Computed values

Task: estimate the harmonic transition-state theory on RPBE//rev-vdW-DF2 result for the reaction H2O2* → 2 OH* on Mo(110) precovered with 12.5 CO per nm² (1.12 nm² cell) (remark: no saddle was found on the path).
Answer: base-10 logarithm of the per-site reverse rate constant in s⁻¹ at 300 °C and unit coverages -23.6

Q: What does harmonic transition-state theory on RPBE//rev-vdW-DF2 give for adsorbed CH₃OH → adsorbed CH₃O + adsorbed H on Ru(0001) bearing 3.1 Me-amd ligands per nm² (1.59 nm² cell, Me-amd: N,N'-dimethylacetamidinate)?
A: The base-10 logarithm of the per-site reverse rate constant in s⁻¹ at 300 °C and unit coverages is 5.4 and the log10 of the reactive sticking probability at 300 °C, assuming no blocking by the layer is -19.4.

Q: What does harmonic transition-state theory on rev-vdW-DF2 give for Co(CO)₃(ads) → Co(CO)₂(ads) + CO(ads) on CoSi₂(111) (Si termination, Co precoverage 2.7 nm⁻²) (A = 1.12 nm²) (remark: this method missed its lab check on clean surfaces' barriers; the program warned about an electronic state)?
A: The base-10 logarithm of the per-site reverse rate constant in s⁻¹ at 300 °C and unit coverages is 10.1.

Q: What does harmonic transition-state theory on optB88-vdW//rev-vdW-DF2 give for the reaction Ir(EtCp)* + O* → Ir(cyclo[C(CH2CH2)CHCHCHCH])* + OH* on Ir(100) (remark: the same calculation in rev-vdW-DF2 missed its lab check on barriers; an adsorbate's ring lies on the surface, and has nearly left its metal)?
A: The base-10 logarithm of the per-site reverse rate constant in s⁻¹ at 300 °C and unit coverages is 0.0.

Task: estimate the harmonic transition-state theory on RPBE//rev-vdW-DF2 result for the reaction Rh(EtCp)(cod)* → Rh(cyclo[CCH2CH2CHCHCH2CH2CH])(EtCp)* + H* on Rh(100) (cod: 1,5-cyclooctadiene) (remark: an adsorbate's ring lies on the surface, and has nearly left its metal; the path may rise further; only an estimate, as no saddle converged; further bonds break past the saddle).
Answer: base-10 logarithm of the per-site reverse rate constant in s⁻¹ at 300 °C and unit coverages 3.2

Q: What does harmonic transition-state theory on optB88-vdW//rev-vdW-DF2 give for the dissociation of adsorbed Si₂H₆ into adsorbed SiH₃SiH₂ and H on Br-covered, Si-terminated tetragonal MoSi₂(112) (6.5 Br nm⁻²) (A = 1.24 nm²) (remark: the same calculation in rev-vdW-DF2 missed its lab check on clean surfaces' barriers; the surface itself rearranges; the layer rearranges into a higher form than its reference, and a lower one may exist; the layer has a lower arrangement that the search missed)?
A: The base-10 logarithm of the per-site reverse rate constant in s⁻¹ at 300 °C and unit coverages is 3.8.